Calculated properties

monoclinic hafnium dioxide, migration of the Cu interstitial, q = +2, unpaired electrons: 1 | DFT-HSE06 (remark: this method missed its lab check) | 3D migration barrier: 3.15 eV
perovskite MnVO3 (Pnma), (120) surface, ending in O (out of MnO2) over O, MnO (out of MnO2) and 2 V | DFT-r2SCAN | work function φ: 4.68 eV